TiN (100), bare, bis(ethylcyclopentadienyl)ruthenium adsorbed on a full inhibitor layer of methanethiol (bound by MeSH → CH3S* + ½ H2; 6.2 per nm²), less one molecule per cell,, 1.78 nm² supercell
functional: r2SCAN+rVV10
remark: not checked against measurements
molecular adsorption energy (negative if bound): -0.68 eV